DFT results

crystal	symmetry	theory	result
AlTh$_2$	I4/mcm	r²SCAN	DOS at the Fermi level (SOC included) 0.92 per eV per atom
Sr2Pt3AuSb4	P-4m2	r²SCAN	DOS at the Fermi level (SOC included) 0.35 per eV per atom
Zn$_2$PtNi$_5$	Cmmm	r²SCAN	DOS at the Fermi level (SOC included) 0.65 per eV per atom; binding energy per atom relative to free atoms (SOC included) 4.03 eV/atom
CoSbTe$_3$	Pnma	r2SCAN+rVV10	DOS at the Fermi level (SOC included) 0.07 per eV per atom
TlCoOsO6	P312	r2SCAN+U	DOS at the Fermi level (SOC included) 0.39 per eV per atom
Cu$_2$Pt$_2$P	Ccc2	r²SCAN	DOS at the Fermi level (SOC included) 0.34 per eV per atom; binding energy per atom relative to free atoms (SOC included) 4.53 eV/atom
PtFe$_4$Zr	F-43m	r²SCAN	DOS at the Fermi level (SOC included) 0.92 per eV per atom; binding energy per atom relative to free atoms (SOC included) 5.14 eV/atom
Ta3MnRu2	Cmmm	r²SCAN	DOS at the Fermi level (SOC included) 0.73 per eV per atom; binding energy per atom relative to free atoms (SOC included) 6.62 eV/atom
SnPdDy	Pnma	r²SCAN	DOS at the Fermi level (SOC included) 0.43 per eV per atom
Ni2Au2In	Imma	r²SCAN	DOS at the Fermi level (SOC included) 0.48 per eV per atom
Au$_4$ScY$_3$	P4/mmm	r²SCAN	DOS at the Fermi level (SOC included) 0.52 per eV per atom
TiPd4Sn	C2/m	r²SCAN	DOS at the Fermi level (SOC included) 0.53 per eV per atom
AlMnTe$_4$	P2/m	r2SCAN+rVV10	DOS at the Fermi level (SOC included) 0.39 per eV per atom
CuNi$_4$La$_2$Sb$_3$	P-4m2	r²SCAN	DOS at the Fermi level (SOC included) 0.46 per eV per atom
PtSr$_2$Ge$_3$	Pmm2	r²SCAN	DOS at the Fermi level (SOC included) 0.35 per eV per atom
Ga$_2$FeZr$_3$Hf$_3$	P-62m	r²SCAN	DOS at the Fermi level (SOC included) 1.08 per eV per atom
PaInTl$_2$Se$_4$	P2/m	r2SCAN+rVV10	DOS at the Fermi level (SOC included) 0.42 per eV per atom
La2AgAu3Al4	P-4m2	r²SCAN	DOS at the Fermi level (SOC included) 0.53 per eV per atom
Co$_2$PbRbBr$_8$	R-3	r2SCAN+U+rVV10	DOS at the Fermi level (SOC included) 0.64 per eV per atom
PdMo$_5$Ta$_6$	Immm	r²SCAN	DOS at the Fermi level (SOC included) 0.46 per eV per atom
AgSrTe$_2$Se$_4$	I-42m	r2SCAN+rVV10	DOS at the Fermi level (SOC included) 0.28 per eV per atom
AuIrLa$_2$C	P4/mmm	r²SCAN	DOS at the Fermi level (SOC included) 0.42 per eV per atom
PtRh$_2$Ca$_8$	Cm	r²SCAN	DOS at the Fermi level (SOC included) 0.63 per eV per atom; binding energy per atom relative to free atoms (SOC included) 3.30 eV/atom
Zn$_2$Pt$_9$Sb	P4/mmm	r²SCAN	DOS at the Fermi level (SOC included) 0.61 per eV per atom
Ta$_4$PdCo$_2$S$_{12}$	C2/m	r2SCAN+rVV10	DOS at the Fermi level (SOC included) 0.03 per eV per atom
La2NiRh4Sn3	P-4m2	r²SCAN	DOS at the Fermi level (SOC included) 0.62 per eV per atom
Ir$_{13}$Ni$_3$	Amm2	r²SCAN	DOS at the Fermi level (SOC included) 1.13 per eV per atom; binding energy per atom relative to free atoms (SOC included) 5.98 eV/atom
Pd$_6$HfMg	P4/mmm	r²SCAN	DOS at the Fermi level (SOC included) 0.64 per eV per atom
La2ScAu3Ge4	P-4m2	r²SCAN	DOS at the Fermi level (SOC included) 0.21 per eV per atom
CaSb3	C2/m	r2SCAN+rVV10	DOS at the Fermi level (SOC included) 0.18 per eV per atom
ZnIr$_5$Mg$_2$B$_2$	P4/mbm	r²SCAN	DOS at the Fermi level (SOC included) 0.33 per eV per atom; binding energy per atom relative to free atoms (SOC included) 5.41 eV/atom
Ca4CuAu	C2/c	r²SCAN	DOS at the Fermi level (SOC included) 0.69 per eV per atom